First-principles data

Compound  Case  Functional  Remark  Initial-state term of the C 1s core-level binding-energy shift relative to C with O and Co neighbours in gaseous Co(CO)3(NO) [eV]
monoclinic HfO2(-111) hydroxylated to 2.3 bridged and 2.3 terminal OH groups/nm²  C atom (in C2CoNO3; bonded to O and Co; one of 2 alike) of the adsorbed product of the step Co(CO)3(NO) → Co(CO)2(NO)* + CO, coverage 0.76 per nm²  r2SCAN ΔSCF on r2SCAN+rVV10 geometries  not checked against measurements; the product may have lower forms  -0.56